Calculated properties

crystal & symmetry & system & theory & remark & result & measured \\
\hline
Ti3TaNb2GeSi2 & Amm2 & - & PBEsol & - & near-Fermi-level density of states (DOS, window half-width ≈ 0.4 eV) 0.775 states/eV per atom; Voigt–Reuss–Hill shear modulus 90.23 GPa; Hill Young's modulus E$_{H}$ 232.1 GPa; maximum zone-centre phonon frequency ω$_{max}$ of the modelled cell 422.9 cm^-1; ΔH$_{mix}$ relative to Ti$_{3}$Nb$_{3}$GeSi$_{2}$ (P$\bar{6}$2m) and Ti$_{3}$Ta$_{3}$GeSi$_{2}$ (P$\bar{6}$2m) -0.204 meV/atom; ν$_{VRH}$ 0.286 & - \\
Ge$_{2}$Mg$_{4}$PdPt & P$\bar{6}$m2, #187 & - & LDA & doubtful: it includes the strain energy of another functional's geometry & formation enthalpy -0.55 eV/atom & - \\
F$_{3}$In$_{2}$O$_{3}$TlW & R3, #146 & - & r²SCAN & - & electron effective mass m* 0.59 m₀ & - \\
scandium(III) fluoride & Pm$\bar{3}$m, #221 & Cl-on-F substitution, substitution level 1/24 & PBEsol & - & energy of substitution 2.90 eV & - \\
Ti5MoCu2 & I4/mmm & (100) surface, 11.1 Å film & LDA & - & work function 4.32 eV & - \\
HfSe$_{6}$Sn$_{2}$ & R$\bar{3}$, #148 & isolated sheet, 2-layer slab & HISS & - & theoretical E$_{gap}$ 1.44 eV & - \\
Hf$_{2}$NZr & Pnna, #52 & neutral N vacancy, 32-atom host supercell & r2SCAN+SOC & - & near-Fermi-level density of states (DOS, window half-width ≈ 0.4 eV) 0.590 states/eV per atom & - \\
Fe$_{2}$HfO$_{6}$Pb & Pmn2$_{1}$, #31 & - & PBEsol & not the ground state; doubtful; without LO-TO splitting & top zone-centre optical mode 585 cm^-1 & - \\
ordered PuOI$_{0.25}$Cl$_{0.75}$ & I4mm, #107 & - & r²SCAN & - & net spin moment 1.67 μB/atom & - \\
CaGaGeRh$_{2}$(100) surface & P4/nmm, #129 & 6.2 Å thick & PBEsol & - & work function 4.18 eV & - \\
Co$_{3}$Cu$_{2}$ReSi$_{3}$ & Amm2, #38 & - & SCAN+rVV10 & doubtful: it includes the strain energy of another functional's geometry & formation enthalpy -0.22 eV/atom & - \\
Fe$_{5}$Ir(101) surface & P4/mmm, #123 & 10.7 Å thick & PBEsol & - & net spin moment 2.12 μB/atom & - \\
C$_{6}$Ta$_{5}$W & C2/m, #12 & neutral Ta vacancy (site 3 of 3), 36-atom supercell, elemental reference states & HSE06 & doubtful: it includes the strain energy of another functional's geometry & formation enthalpy 3.57 eV & - \\
NaO & C2/m & - & r²SCAN & - & lattice parameter a 6.468 Å; b-axis lattice constant 4.173 Å; lattice parameter c 4.365 Å; D$_{calc}$ 2.408 g/cm^3; average nearest-neighbor distance ⟨d$_{NN}$⟩ 1.917 Å; average distance between Na and its 5 nearest neighbours 2.315 Å & NaO (hexagonal, P-62m): density 2.6 g/cm³ \\
BiP$_{2}$Sc$_{3}$ & P6$_{3}$/mmc, #194 & - & r²SCAN & - & lattice parameter a 3.832 Å; lattice parameter c 20.00 Å & - \\
Al$_{5}$CoCu$_{4}$(010) surface & C2/m, #12 & 8.0 Å thick & OFR2 & doubtful & near-Fermi-level density of states (DOS, window half-width ≈ 0.2 eV) 0.466 states/eV per atom & - \\
LaPtNiAl & R3m & Ga substituting for Al, 1 in 8 & HSE06 & - & near-Fermi-level density of states (DOS, window half-width ≈ 0.4 eV) 0.467 states/eV per atom & - \\
AcBiLi$_{2}$RbSb & C2/m, #12 & - & SevenNet-l3i5 (machine-learned potential) & - & formation enthalpy -0.66 eV/atom & - \\
Sc$_{4}$Sn$_{3}$ & I$\bar{4}$3d, #220 & neutral Sn vacancy, Sn-rich limit, 28-atom supercell & r²SCAN & - & formation enthalpy 3.30 eV & - \\
ReMo$_{4}$S$_{8}$Se$_{2}$ & Cm, #8 & freestanding sheet, 2 layers & optB86b-vdW & - & work function 4.25 eV & - \\
Al$_{6}$CoRh$_{3}$Ru$_{2}$ & I4/mmm, #139 & neutral Ru on the Al site (next to 4 Rh and 4 Ru), 24-atom host supercell & HSE06 & doubtful & total magnetic moment per cell 3.784 μ_B & - \\
Li$_{2}$SSeSiTe$_{2}$Zn & P1, #1 & - & PET-MAD-S 1.6+D3(BJ) (machine-learned potential) & - & Voigt–Reuss–Hill shear modulus 19.31 GPa; Hill Young's modulus E$_{H}$ 49.84 GPa; maximum zone-centre phonon frequency ω$_{max}$ of the modelled cell 477.9 cm^-1; ΔH$_{mix}$ relative to Li$_{2}$ZnSiSe$_{2}$Te$_{2}$ (C2) and Li$_{2}$ZnSiS$_{2}$Te$_{2}$ (C2) 1.141 meV/atom; ν$_{VRH}$ 0.290; longitudinal sound speed in the polycrystalline material 3.977 km s⁻¹ & - \\
Ge$_{3}$Zr$_{5}$ & Fmmm, #69 & Sb-on-Ge substitution (9-fold site), substitution level 1/12 & r²SCAN & - & energy of substitution 0.52 eV & - \\
BiGa$_{2}$Mg$_{5}$ & I4/mmm, #139 & - & HSE06 & doubtful & near-Fermi-level density of states (DOS, window half-width ≈ 0.4 eV) 0.372 states/eV per atom & - \\
Sc3RuPt2 & P4/mmm & - & r2SCAN+SOC & - & formation enthalpy -1.13 eV/atom & - \\
Al$_{5}$MoTi$_{2}$ & P4/mmm, #123 & Hf-on-Ti substitution (site 2 of 2), substitution level 1/8 & PBEsol & - & near-Fermi-level density of states (DOS, window half-width ≈ 0.4 eV) 0.712 states/eV per atom & - \\
Ru2BiO6 & P-31m & neutral Ru vacancy, 27-atom cell & r²SCAN & - & near-Fermi-level density of states (DOS, window half-width ≈ 0.4 eV) 0.605 states/eV per atom & - \\
Cu$_{4}$La$_{3}$S$_{4}$Te$_{4}$Y & P1, #1 & - & PBEsol & - & cell volume per atom 22.1 Å^3/atom & - \\
post-perovskite sodium trifluorozincate & Cmcm, #63 & neutral F vacancy (site 2 of 2), 30-atom host supercell & r²SCAN & - & total magnetic moment per cell 1 μ_B; largest on-site spin moment 0.143 μ_B & - \\
P$_{2}$Pd$_{7}$SnTe$_{2}$ & I4/mmm, #139 & As-on-Te substitution, substitution level 1/4 & mBEEF & doubtful: the average over energy may be far from the value at the Fermi level itself, and can even change the other way & near-Fermi-level density of states (DOS, window half-width ≈ 0.4 eV) 0.368 states/eV per atom & - \\
Ag$_{5}$Cu$_{2}$FePd & Fmm2, #42 & - & EAM (force field) & - & v$_{t}$ (polycrystal) 1.962 km s⁻¹; Debye temperature from elastic wave velocities 264.5 K & - \\
Ag$_{2}$Al$_{2}$Cu(010) surface & Imm2, #44 & 7.5 Å thick & HSE06 & - & near-Fermi-level density of states (DOS, window half-width ≈ 0.2 eV) 0.343 states/eV per atom & - \\